First-principles data

compound; space group; system; functional; remark; result
cubic gallium(III) arsenide; -; zirconium substituting for gallium (Zr_Ga), charge-state-specific ground-state geometry; DFT-r2SCAN; -; "transition level above valence band (+1/0) 0.87 eV; pressure coefficient of the transition level's height above the valence band (+1/0) -6 meV/GPa; pressure coefficient of the transition level's depth below the conduction band (+1/0) 116 meV/GPa"
cubic scandia; Ia-3; ruthenium interstitial (Ru_i); r2SCAN with HSE06 band edges; "a lower state may be missing; less sure for a partly filled d or f shell; the host's gap may be too narrow"; "transition level above valence band (+2/+1) 3.91 eV; transition level below conduction band (+2/+1) 1.78 eV; transition level above valence band (+1/0) 4.40 eV; transition level below conduction band (+1/0) 1.30 eV"
ordered In0.75Al0.25As; P-43m; lead substituting for indium (Pb_In), alloy with an ordered atomic arrangement; DD-RSH-CAM + a hydrogenic model with r2SCAN's band mass; "spin-orbit coupling matters here, and is left out; this method missed its lab check"; "transition level above valence band (+1/0) 1.15 eV; transition level below conduction band (+1/0) 0.00 eV"
added Ir atom in a-La2Hf2O7; -; averaged over cells with only the lowest-energy site of each counted; DD-PBE0 on r2SCAN geometries; "not checked against measurements; a learned potential made the glass"; "transition level above valence band (+3/+2) 2.17 eV; transition level above valence band (+2/+1) 2.61 eV; transition level above valence band (+1/-1) 3.49 eV"
wurtzite aluminum nitride; -; hafnium–calcium complex (Hf_Al–Ca_Al), charge-state-specific ground-state geometry; DFT-r2SCAN; "its two charges lie on unlike sites or axes; not checked against measurements"; "transition level above valence band (+1/0) 0.21 eV; pressure coefficient of the transition level's height above the valence band (+1/0) 3 meV/GPa; pressure coefficient of the transition level's depth below the conduction band (+1/0) 40 meV/GPa"
added Ni atom in a-TiO2; -; averaged over cells with only the lowest-energy site of each counted; PBEsol on r2SCAN geometries; "not checked against measurements; a learned potential made the glass"; transition level above valence band (+3/+2) 1.03 eV
sapphire (aluminum oxide); -; vacancy–carbon complex (V_O–C_O), total magnetic moment 0 μB for q = 0 and 1 μB for q = -1; HISS; this method missed its lab check; "transition level above valence band (0/-1) 5.69 eV; transition level below conduction band (0/-1) 3.75 eV"
tetragonal rutile stannic oxide; -; rhodium substituting for tin (Rh_Sn), total magnetic moment 2 μB for q = +1 and 1 μB for q = 0; DD-r2SCAN; -; "transition level above valence band (+1/0) 1.35 eV; transition level below conduction band (+1/0) 2.64 eV"